| Formula | Case | Functional | Remark | ¹⁷O quadrupole coupling constant (C_Q) [MHz] | ηQ |
|---|---|---|---|---|---|
| amorphous InGaZnO4 | O atom (bonded to 1 In, 1 Ga and 1 Zn; 3.07 Å from the defect) at an O vacancy holding one H (charge -1; as H on metal; the missing O was bonded to 1 In and 3 Zn; nearest metals In at 1.4 Å, Zn at 2.2 Å, Zn at 2.4 Å, Zn at 3.0 Å and In at 3.2 Å) | DFT (r2SCAN) | such values missed their lab check; a learned potential made the glass; metals trap two of the electrons, and in HSE06 such forms are almost never as stable as charge +1; includes a lasting rearrangement of the glass | 6.01 | 0.31 |